Calculated properties

[TM] Rb3RhH6 (Fm-3m), Ba substituting for Rb (6-fold site), 1 in 12 (remark: doubtful): total spin magnetic moment of the cell = 0.333 μ_B, maximum local spin moment = 0.043 μ_B
[DFT-HSE06] AlIn4P4As (Imm2, no. 44): theoretical widest band gap in the vicinity of the Fermi level = 1.526 eV, theoretical E_LUMO − E_HOMO = 1.526 eV
[rev-vdW-DF2] Al4RhIr3 (I4/mmm, no. 139), Pb substitutional on Al, on 1 of 16 sublattice sites (remark: doubtful: it includes the strain energy of another functional's geometry): substitution energy = 5.1 eV
[DD-RSH-CAM] MgInAlO4 (Cm), Si substituting for Al (4-fold site), 1 in 4 (remark: doubtful): total spin magnetic moment of the cell = 0.500 μ_B, maximum local spin moment = 0.067 μ_B
[DFT (LDA)] cadmium polonide(110) surface (F-43m, no. 216), 14.2 Å thick layer: theoretical direct band gap = 0.441 eV
[SG4] Ga5InSrBa4 (P-6m2, no. 187), Si substitutional on Ga (3-fold site), on 1 of 20 sublattice sites: density of states N(E) averaged over approximately E_F ± 0.4 eV = 0.594 states/eV per atom
[DFT-PBEsol] Sn3Ir4La2Ge (P-4m2, no. 115), neutral native Ir interstitial, 30-atom supercell: density of states N(E) averaged over approximately E_F ± 0.4 eV = 0.513 states/eV per atom
[DFT-PBEsol] Hf3TaFe4 (P4/mmm), (110) surface, 4.3 Å film: net spin moment = 0.3 μ_B/atom
[DFT-r2SCAN] La6IrCoPt2 (R3): density of states N(E) averaged over approximately E_F ± 0.4 eV = 0.762 states/eV per atom
[HISS] SrBiO3, (11-20) film, about 12 Å thick (on the ordered crystal's own axes): CBM depth below vacuum = 3.7 eV
[DFT-HSE06] Al5Pd6(001) surface (Immm, no. 71), 6.4 Å thick layer: theoretical energy band gap = 0.0 eV
[DFT-r2SCAN] In3Cu8Mg (P3m1, no. 156), Ge substitutional on In (next to 12 Cu, 3 In and 1 Mg), on 1 of 9 sublattice sites: density of states N(E) averaged over approximately E_F ± 0.4 eV = 0.233 states/eV per atom
[rVV10] Mo2WS6 (Cm, no. 8), free-standing 2D crystal, 2 layers thick: average electron effective mass = 0.43 m0
[DFT-HSE06] Y2CoSi2 (C2/m), (010) surface, 6.1 Å film (remark: doubtful: it includes the strain energy of another functional's geometry): surface energy γ = 1.6 J m⁻²
[DFT (LDA)] Pd3Ge4(11-20) surface (R-3m, no. 166), 7.9 Å thick layer: density of states N(E) averaged over approximately E_F ± 0.2 eV = 0.485 states/eV per atom
[DFT-r2SCAN] Al2AgPtTi2 (P-6m2, no. 187): density of states N(E) averaged over approximately E_F ± 0.2 eV = 0.775 states/eV per atom